Calculated properties

Formula; System; Functional; Remark; Quadrupole coupling C_Q of ¹¹⁵In [MHz]; Field-gradient asymmetry η
amorphous ternary oxide containing indium and zinc in a mole ratio of 2 to 1; In atom (bonded to 6 O at 2.13 to 2.25 Å), no defects, quench #8; r2SCAN meta-GGA; "such values missed their lab check, which had only other elements; a learned potential made the glass; the sign means little, as η is near 1"; 155; 0.92